formula & symmetry & method & remark & result \\
\hline
Be$_2$GeSiN$_4$ (112) surface & I$\bar{4}$, no. 82 & r²SCAN & may be polar & surface energy γ 3.1 J/m^2 \\
chalcopyrite MgSiAs2 & I-42d & r²SCAN & - & magnetic moment 0.0 Bohr magnetons per atom \\
Al$_4$Zn$_7$Cd$_3$Se$_{15}$ & P1, no. 1 & r2SCANh & - & calculated band-gap energy 2.8 eV \\
Mo$_{11}$CoSr$_{12}$O$_{48}$ & C2, no. 5 & r2SCAN+U & - & largest atomic magnetic moment 0.52 Bohr magnetons; μ$_{0M}$ 0.01 T \\
MnLi$_{31}$PO$_7$Cl$_{16}$ & P4mm, no. 99 & HSE06 & - & calculated band-gap energy 3.7 eV \\
Zr$_3$As$_3$Te (100) surface & I$\bar{4}$3m, no. 217 & RPBE & - & CO adsorption energy (RPBE) -0.59 eV \\
Hg$_2$AgBS$_4$ (102) surface & I$\bar{4}$2m, no. 121 & r²SCAN & - & surface energy γ 0.3 J/m^2 \\
Sr$_2$Ge$_5$N$_8$ & Cc, no. 9 & PBEsol & - & B$_0$ 125 GPa \\
Co$_4$Sb$_9$As$_3$ & R$\bar{3}$, no. 148 & r2SCAN+rVV10 & - & shear elastic modulus 71 GPa; Young's modulus E 174 GPa \\
PbAu$_2$Ca$_6$Cs$_2$Sb$_3$ & P4mm, no. 99 & r2SCAN+rVV10 & - & elongation of the crystal's equilibrium form 1; degree of flatness of the equilibrium particle shape 3.26; dominant facet family's share of the equilibrium crystal shape (ECS) area 58 %; weighted surface energy γ̄ (Wulff shape) 0.35 J/m^2; nanoparticle formation energy (size 5 nm) -0.757 eV atom⁻¹; sphericity of the equilibrium crystal shape 0.74 \\
Ti2Sn2Nb2N3 & P-3m1 & r²SCAN & - & atomic volume 15 Å3/atom \\
Hf$_{15}$Ca$_{16}$TeO$_{48}$ & P1, no. 1 & r²SCAN & - & D$_{calc}$ 6.85 g cm⁻³; decomposition energy (negative if stable) 22 meV atom⁻¹; cohesive energy per atom 6.88 eV atom⁻¹ \\